Calculated properties

Calculations on Ta8Fe (No. 139) with r²SCAN yield an average volume per atom of 17 Å^3/atom.